First-principles data

r²SCAN predicts that Mg3Ga4Al in Pmma, No. 51 has a formation energy of -0.1 eV/atom.
r²SCAN gives La4Os6O19 in I23, No. 197 a relative change in magnetic moment per unit volumetric strain, (dM/M)/(dV/V) of -0.42 and a bulk modulus (K) of 144 GPa.
HSE gives TiRuIrGa in F-43m, No. 216 a computed band gap E_g of 0.5 eV.
r²SCAN predicts that MnFe3P4 in Pm, No. 6 has a partial DOS of Mn 3d states at E_F per eV and Mn atom of 1.00, a partial DOS of Fe 3d states at E_F per eV and Fe atom of 0.59 and a partial DOS of P 3p states at E_F per eV and P atom of 0.088.
r²SCAN predicts that Ba2ZnF6 in Cmce, No. 64 has a principal component of the electric field gradient at the barium site of 3.43 ×10²¹ V/m², an asymmetry parameter η of the Ba EFG tensor of 0.57, a modulus of the barium nuclear quadrupole coupling e²Qq/h of 19.6 MHz, a highest Ba NQR frequency of 10.3 MHz, a principal component of the electric field gradient at the zinc site of -6.30 ×10²¹ V/m² and an asymmetry parameter η of the Zn EFG tensor of 0.00.
r²SCAN gives NaBa2ReN4 in P21/m, No. 11 a mean Bader effective charge Q_B of Na of 0.85 e, a mean Bader effective charge Q_B of Ba of 1.46 e, a mean Bader effective charge Q_B of Re of 2.17 e and a mean Bader effective charge Q_B of N of -1.48 e.
r²SCAN predicts that LaNi2Ga5 in Immm, No. 71 has a formation energy of -0.6 eV/atom.
r²SCAN gives Y3Mg3RhAu2 in P-62m, No. 189 a nearest-neighbour bond length d(Mg–Rh) of 2.73 angstrom, a nearest-neighbour bond length d(Mg–Au) of 2.89 angstrom and a nearest-neighbour bond length d(Y–Rh) of 2.99 angstrom.
r2SCAN+rVV10 shifted to the HSE06 gap predicts that LiTlCeBr6 in P-31c, No. 163 has a refractive index in the long-wavelength limit of 2.07, an electronic dielectric constant of 4.28, a real refractive index (589 nm) of 2.62, an optical birefringence (λ → ∞) of 0.008, a Δn(589 nm) of 0.206 and an E_onset (direct absorption, α = 1/μm) of 1.88 eV.
r²SCAN gives Sc2Co2Ga3 in C2/m, No. 12 a shear modulus of 55.9 GPa, a tensile modulus of 144 GPa, a Poisson coefficient of 0.29, a mass per unit volume of 6.44 g/cm3, a bulk modulus (K) of 111 GPa and an A_U of 0.78.
r²SCAN gives Nb3P2 in Pnma, No. 62 a DOS(E_F) of 0.52 per eV per atom.
r²SCAN gives Ca2MgSn in P4/mmm, No. 123 a partial DOS of Ca 3d states at E_F per eV and Ca atom of 0.25, a partial DOS of Sn 5s states at E_F per eV and Sn atom of 0.008 and a partial DOS of Sn 5p states at E_F per eV and Sn atom of 0.45.
r²SCAN predicts that Cu3GeCl2F6 in C2/m, No. 12 has a magnetic moment per atom of 0.1 μ_B/atom.
r²SCAN gives YAgAuSi2 in I-4m2 a ρλ product along the least favorable axis of 20.8 ×10⁻¹⁶ Ω m².
r²SCAN predicts that Sc2OsIr in Fm-3m has an imaginary dielectric function ε_2 (interband only) at 3 eV of 13 and an imaginary dielectric function ε_2 (interband only) at 5 eV of 16.
r²SCAN predicts that SrCaHfSnO6 in F-43m, No. 216 has an avg. Bader vol. (Sr) of 16.8 Å³, an avg. Bader vol. (Ca) of 13.7 Å³, an avg. Bader vol. (Hf) of 9.4 Å³, an avg. Bader vol. (Sn) of 9.1 Å³ and an avg. Bader vol. (O) of 14.3 Å³.
r²SCAN predicts that TiMo2NiP4 in P-3m1, No. 164 has a per-atom electron population of the occupied Ti(3d) states of 3.1, an occupied Ti 3d band center relative to the Fermi level of -2.26 eV, a per-atom electron population of the occupied Mo(4d) states of 5.4, an occupied Mo 4d band center relative to the Fermi level of -3.40 eV, a per-atom electron population of the occupied Ni(3d) states of 8.8 and an occupied Ni 3d band center relative to the Fermi level of -2.98 eV.
r²SCAN gives LaMg3Ni in P21/m, No. 11 an imaginary dielectric function ε_2 (interband only) at 3 eV of 11 and an imaginary dielectric function ε_2 (interband only) at 5 eV of 3.6.
r²SCAN gives NaBa3RuIrO9 in P63mc, No. 186 a magnetic moment per atom of 0.0 μ_B/atom.
r2SCAN+rVV10 gives NaBiMgCl6 in P-31c a hole effective mass in the ab plane of 3.5 mₑ and a m*_h,∥c of 11 mₑ.
HSE predicts that Mn2Se3 in C2/m, No. 12 has a computed band gap E_g of 0.0 eV.
r²SCAN predicts that NbTeO5 in P1 has a nearest-neighbour bond length d(Nb–O) of 1.79 angstrom and a nearest-neighbour bond length d(Te–O) of 1.88 angstrom.
r²SCAN predicts that CaLaCuSn in F-43m, No. 216 has a DOS at the Fermi level (SOC included) of 0.29 per eV per atom.
r2SCAN+rVV10 shifted to the HSE06 gap predicts that CsRuBr6 in F-43m, No. 216 has a refractive index in the long-wavelength limit of 2.52, an electronic dielectric constant of 6.33, a real refractive index (589 nm) of 1.87, an E_onset (direct absorption, α = 1/μm) of 1.25 eV, a computed absorption onset energy minus bandgap of 0.30 eV and an E_onset (direct absorption, α = 10/μm) of 1.48 eV.
r2SCAN+rVV10 predicts that C14H20N2O2 in P21, No. 4 has a per-atom electron population of the occupied N(2p) states of 3.2 and a normalized first moment of the occupied N 2p projected density of states about the VBM of -4.42 eV.
r²SCAN predicts that YPd3Au4 in I4/mmm has an imaginary dielectric function ε_2 (interband only) at 0.5 eV of 96, an imaginary dielectric function ε_2 (interband only) at 0.75 eV of 56, an imaginary dielectric function ε_2 (interband only) at 1 eV of 26, an imaginary dielectric function ε_2 (interband only) at 1.25 eV of 24, an imaginary dielectric function ε_2 (interband only) at 1.5 eV of 20 and an imaginary dielectric function ε_2 (interband only) at 2 eV of 18.
r²SCAN gives NaNb2O4(AsO4) in P21/c, No. 14 an average electron effective mass of 5.20 mₑ.
r²SCAN predicts that CaScRh4 in F-43m, No. 216 has a DOS(E_F) of 0.64 per eV per atom.
r²SCAN predicts that Sr2AgSn3 in Cm, No. 8 has a mean interband ε″ (800–2500 nm) of 28.
r²SCAN predicts that Ca2Pd3GaGe4 in P-4m2 has a DOS(E_F) of 0.41 per eV per atom.
r²SCAN predicts that SrMgAgSi2 in I-4m2, No. 119 has a shear modulus of 49.1 GPa, a tensile modulus of 118 GPa, a Poisson coefficient of 0.20, a mass per unit volume of 4.35 g/cm3, a bulk modulus (K) of 65.3 GPa and an A_U of 0.14.
r²SCAN predicts that Sr3Ga2Ge2 in Immm, No. 71 has a per-atom electron population of the occupied Ge(4p) states of 3.7 and an occupied Ge 4p band center relative to the Fermi level of -2.10 eV.